crystal  symmetry  case  method  remark  result
MnTcF6  Pmn21  -  r2SCAN+U  -  density 3.88 g/cm³
Ti₂CO  R3̄m  -  the RPA on formation and cohesion (on r2SCAN's orbitals)  from hcp Ti  E_f (RPA) -1.87 eV atom⁻¹
Fe3InGaO6  P1  -  r2SCAN+U  -  formation energy -1.69 eV atom⁻¹
GaFeGe₂  C2/m  -  DFT-r2SCAN  the magnetic order is undecided  net magnetization 0.00 μB per atom
AlFe₃Ti₂  P6₃/mmc  (101̄1)-oriented surface  DFT-r2SCAN  -  surface energy per unit area 2.53 J/m2
AgSbSe  P2₁/c  (100)-oriented surface  r2SCAN+rVV10  -  work function Φ 4.30 eV
SnTa₄As₅  Cm  -  PET-MAD, harmonic, on a structure that the potential relaxed and DFT didn't  -  wavenumber of the lowest-lying q = 0 optical phonon computed with an ML potential (negative for an unstable mode) 6 cm-1; highest Γ-point phonon frequency without LO-TO splitting (machine-learning potential) 267 cm-1; lowest cell-doubling zone-boundary phonon frequency (MLIP, imaginary modes shown as negative) -28 cm-1; imaginary soft-mode frequency from an ML potential (most negative value, 0 if none) -28 cm-1; phonon ω_max (MLIP) 267 cm-1
CuHo₂O₄  I4/mmm  -  DFT-r2SCAN  4f moments left out  highest magnetic moment on any atom 0.48 Bohr magnetons; saturation magnetic polarisation J_s 0.00 T; magnetic energy difference ΔE = E_other − E_FM (lowest-energy other order) -48.1 meV per magnetic atom
L21 SnTiPd₂  -  double counting: fixed, bands: r2scan, kelvin: 600  r2SCAN+DMFT at 600 K with a fixed double counting  -  magnetic-ion PDOS normalized to the total DOS at the poorer DMFT gap edge (0 when the gap is absent or determined by a wide band) 0.00 %
Fe₂CuGeC₂O₄F₁₂  C2/c  -  r2SCAN+rVV10  -  E(lowest collinear) − E(noncollinear) 8.1 meV per magnetic atom; energy gain of noncollinear order at fixed geometry 7.4 meV per magnetic atom; stabilisation energy of non-coplanar magnetic order with respect to the lowest-energy planar or collinear order 0.0 meV per magnetic atom; energy gain of the lowest magnetic state found (collinear or noncollinear) over the trial's own order 8.1 meV per magnetic atom; angle between moments on the nearest non-collinearly aligned neighbours 127 degrees; m_net per magnetic atom (spins free to rotate) 1.36 Bohr magnetons
Pd₃Mn₂S₆  Pmma  -  DFT-r2SCAN  -  volume per atom 21.3 A^3/atom
MoNi3P5  Pmn21  -  r2SCAN+rVV10  -  volume per atom 13.2 A^3/atom